DFT results

| compound | symmetry | method | mixing energy relative to YClBr2 and YClI2 in the C2/m structure [meV per atom] | hole conductivity effective mass (directional harmonic mean) [mₑ] | maximum zone-centre vibrational frequency of the computational cell [1/cm] |
|---|---|---|---|---|---|
| YClIBr | C2, no. 5 | LDA | 2.590 | 1.037 | 266.8 |